When Mg8Ir2MnCu (P422) is calculated with HSE06 (remark: not the ground state), the density of states within about 0.4 eV of the Fermi level is 0.331 states/eV per atom, the spin polarisation near the Fermi level is -7.41 % and the largest spin moment on one atom is 4.441 μB.
When tetragonal GaHfCo₂ (P4/mmm) is calculated with r2SCAN, the density is 11.35 g/cm³, the mean distance to the nearest neighbour is 2.604 Å, the mean distance from Ga to its 8 nearest neighbours is 2.604 Å and the mean distance from Hf to its 8 nearest neighbours is 2.604 Å.
We ran LDA on PbSiCSn (R3m) and found that its volume is 20.8 Å³ per atom.
When monoclinic ordered Ca₂AuSb₀.₅P₀.₅ (P2/m) is calculated with PET-OMat-S (machine-learned potential) (remark: without LO-TO splitting), the highest zone-center phonon is 225 cm⁻¹.
We ran r2SCAN on Ag2Al3 (I4/mmm) and found that its resistivity times mean free path, ρλ (along c) is 33.30 10⁻¹⁶ Ω m².
We ran PBEsol on karelianite (V₂O₃) (under biaxial strain of -1% in the (101̄0) plane) and found that its magnetic moment is 0.43 μB per atom.
When trigonal Ru₃Sb₂ (P3̄m1) is calculated with HSE06, the bulk modulus is 194 GPa.
When trigonal Zn₂Hg₃CdSe₆ (P3m1) is calculated with r2SCAN (remark: without LO-TO splitting), the highest zone-center phonon is 228 cm⁻¹.
When Rh3CuNi4 (P4/mmm) is calculated with r2SCAN (remark: without LO-TO splitting), the highest zone-center phonon is 272 cm⁻¹.
We ran r2SCAN on rhombohedral In₅N₂P₂As (R3m) (biaxially strained by +2.4% in the (0001) plane, cell otherwise fixed) (remark: without LO-TO splitting) and found that its highest zone-center phonon is 510 cm⁻¹.
We ran r2SCAN on trigonal ordered In₀.₅Ga₀.₅P₀.₅As₀.₅ (P3m1) (remark: without LO-TO splitting) and found that its highest zone-center phonon is 362 cm⁻¹.
When tetragonal Al₄Ga₂P₃Sb₃ (P4̄m2) is calculated with PBEsol (remark: without LO-TO splitting), the highest zone-center phonon is 410 cm⁻¹.